PBEsol gives WMoS6 (Pmma) (remark: doubtful: it relaxed to a cell whose proportions differ from the given one's by over 8%) a calculated bandgap energy of 0.00 eV.